Task: estimate the r2SCAN+SOC result for PtSe2 in R-3m.
Answer: valence spin splitting 0.00 meV, valence spin splitting coefficient α 0.00 eV Å, conduction spin splitting 0.00 meV and conduction spin splitting coefficient α 0.00 eV Å

Q: What does r2SCAN+SOC give for Sr₃C₃Te in P6̄m2, hexagonal?
A: The valence spin splitting is 0.00 meV, the conduction spin splitting is 0.00 meV and the conduction spin splitting coefficient α is 0.05 eV Å.

Q: What does r2SCAN+SOC give for CsTl₂HCl₄ in Fmm2, orthorhombic?
A: The valence spin splitting is 0.00 meV, the valence spin splitting coefficient α is 0.06 eV Å, the conduction spin splitting is 120 meV and the conduction spin splitting coefficient α is 0.57 eV Å.

Q: What does r2SCAN+SOC give for Y₃NTe₃ in P2₁/c, monoclinic?
A: The valence spin splitting is 0.00 meV, the valence spin splitting coefficient α is 0.00 eV Å, the conduction spin splitting is 0.00 meV and the conduction spin splitting coefficient α is 0.00 eV Å.

Q: What does r2SCAN+SOC give for KLiCdO₂ in C2/m, monoclinic?
A: The valence spin splitting is 0.00 meV, the valence spin splitting coefficient α is 0.00 eV Å, the conduction spin splitting is 0.00 meV and the conduction spin splitting coefficient α is 0.00 eV Å.

Task: estimate the r2SCAN+SOC result for Tl₄GaBr₅ in I4/mmm, tetragonal.
Answer: valence spin splitting 0.00 meV, valence spin splitting coefficient α 0.00 eV Å, conduction spin splitting 0.00 meV and conduction spin splitting coefficient α 0.00 eV Å

Q: What does r2SCAN+SOC give for C₁₈H₂₀Cl₆N₂Si₂ in P1̄, triclinic?
A: The valence spin splitting is 0.00 meV, the valence spin splitting coefficient α is 0.00 eV Å, the conduction spin splitting is 0.00 meV and the conduction spin splitting coefficient α is 0.00 eV Å.

Q: What does r2SCAN+SOC give for La₃AlS₆ in Cmc2₁, orthorhombic?
A: The valence spin splitting is 0.00 meV and the conduction spin splitting is 0.00 meV.